Crystal & Space group & Case & Method & Magnetic moment [μ_B/atom] \\
\hline
Y6MnAs2 & P-62m & (10-10) surface, 6.7 Å film & HSE06 & 0.2 \\